Formula & System & Method & Remark & Energy relative to 0.75 rock-salt CaO + 0.25 rock-salt SrO [meV per formula unit] \\
\hline
cell of 16 CaO formula units in the NaCl structure with 4 Sr substituting for Ca & single SQS, relaxed to zero stress & HSE06 on r²SCAN+rVV10 geometries & not checked against measurements & 51.3 \\